r²SCAN with HSE06 band edges gives Sc3FeC4 on GaN(10-10) (remark: this method failed its lab check) an electron barrier of 1.14 eV and a hole barrier of 2.01 eV.
r²SCAN+rVV10 with HSE06 band edges predicts that the Au(111)/BiTaO4(010) contact (remark: this method failed a lab check: a barrier's change between two metals on one substrate) has an electron barrier of 2.63 eV and a hole barrier of 1.58 eV.
r²SCAN+rVV10 with HSE06 band edges gives the Ti5Al2C3(0001)/AgAlS2(110) contact (remark: this method failed a lab check: a barrier's change between two metals on one substrate) an electron barrier of 0.80 eV and a hole barrier of 2.39 eV.
r²SCAN with HSE06 band edges predicts that InBi on AlGaN2(10-10) (remark: this method failed its lab check) has an electron barrier of 1.74 eV and a hole barrier of 2.44 eV.
r²SCAN with HSE06 band edges gives AuGa on GaN(10-10) (remark: this method failed its lab check) an electron barrier of 1.03 eV and a hole barrier of 2.13 eV.
r²SCAN with HSE06 band edges gives RhSn on 4H-SiC(000-1) (remark: this method failed its lab check) an electron barrier of 1.29 eV and a hole barrier of 1.85 eV.
r²SCAN+rVV10 with HSE06 band edges predicts that the Mo2N(100)/MgB4(100) contact (remark: this method failed a lab check: a barrier's change between two metals on one substrate) has an electron barrier of 0.97 eV and a hole barrier of -0.30 eV.
r²SCAN+rVV10 with HSE06 band edges gives the SrGa4(112)/PdS(001) contact (remark: this method failed a lab check: a barrier's change between two metals on one substrate) an electron barrier of -0.15 eV and a hole barrier of 1.04 eV.
r²SCAN+rVV10 with HSE06 band edges gives P4/mmm NbIr(101) on Cmcm Ta3N5(110) (remark: this method failed a lab check: a barrier's change between two metals on one substrate) an electron barrier of 0.21 eV and a hole barrier of 2.02 eV.
r²SCAN with HSE06 band edges gives TiSi on ZnTe(110) (remark: this method failed a lab check: a barrier's change between two contacts on one III–V crystal; this method failed a lab check: a barrier's change between two nitrides or other such compounds on Si or Ge) an electron barrier of 1.02 eV and a hole barrier of 0.93 eV.
r²SCAN+rVV10 with HSE06 band edges gives the Sc2C(01-11)/BaS3(100) contact (remark: this method failed a lab check: a barrier's change between two metals on one substrate) an electron barrier of 1.14 eV and a hole barrier of 1.31 eV.
r²SCAN with HSE06 band edges gives the Ga2AsSb(001)/YSb interface (remark: this method failed a lab check: a barrier's change between two contacts on one III–V crystal; this method failed a lab check: a barrier's change between two nitrides or other such compounds on Si or Ge) an electron barrier of 0.33 eV and a hole barrier of 0.08 eV.